Computed values

compound & space group & method & remark & result \\
\hline
Zr2N & P-3m1 & r²SCAN & the magnetic order is undecided & largest atomic moment 0.08 μB; magnetisation 0.13 T; size of the spin polarisation at Fermi level 41 % \\
Ba4As2Br & I-42d & r²SCAN+rVV10 & - & largest atomic moment 0.06 μB; magnetisation 0.04 T; size of the spin polarisation at Fermi level 75 % \\
V2ReCo & P42/mmc & r²SCAN & - & largest atomic moment 1.43 μB; magnetisation 0.44 T; size of the spin polarisation at Fermi level 26 %; lead of parallel spins over the best other order 68 meV per magnetic atom \\
Ti2Si & P6222 & r²SCAN & - & largest atomic moment 0.23 μB; magnetisation 0.00 T; size of the spin polarisation at Fermi level 2 % \\